DFT results

r2SCAN+rVV10 predicts that amorphous As41Te26Se20S13 (remark: a learned potential made the glass) has a gravimetric density of 4.653 g/cc, a Young modulus of 17.2 GPa, a mean coordination number ⟨r⟩ of 2.43, a mean nearest-neighbour bond distance of 2.500 Å and a per-atom formation energy of 0.0300 eV/atom.

r2SCAN+rVV10 gives a-Si₃₄.₄Ca₆.₁O₂₈.₆N₃₀.₉ (remark: a learned potential made the glass) a gravimetric density of 2.835 g/cc, a Young modulus of 152 GPa, an average cation coordination number of 4.35, a mean nearest-neighbour bond distance of 1.872 Å and a per-atom formation energy of -1.99 eV/atom.

r2SCAN with HSE06's shift gives a-Ta₁₆.₈Si₇.₆Al₇.₃O₆₈.₃ (remark: a learned potential made the glass) a calculated Tauc optical gap of 4.94 eV and a refractive index (633 nm) of 1.877.

r2SCAN with HSE06's shift predicts that a-La₃₃Hf₅.₈O₆₁.₂ (remark: a learned potential made the glass) has a calculated Tauc optical gap of 5.04 eV and a refractive index (633 nm) of 2.078.

a learned potential predicts that a-Al₁₉Si₁₀.₂La₈.₇O₆₂ has a specific mass of 3.663 g/cc, a number density of atoms of 73.41 atoms/nm³ and an average cation coordination number of 4.861.

r2SCAN meta-GGA gives a-Hf₁₆Ta₁₄.₈O₆₉.₁ (remark: a learned potential made the glass) a static dielectric constant of 20.6.

r2SCAN with HSE06's shift gives a-Al₂₉.₄Si₈.₈O₆₁.₈ (remark: a learned potential made the glass) a calculated Tauc optical gap of 5.90 eV and a refractive index (633 nm) of 1.630.

r2SCAN+rVV10 gives amorphous Sb60As9Te31 (remark: a learned potential made the glass) a gravimetric density of 5.999 g/cc, a Young modulus of 24.6 GPa, a mean coordination number ⟨r⟩ of 2.92, a mean nearest-neighbour bond distance of 2.870 Å and a per-atom formation energy of 0.0775 eV/atom.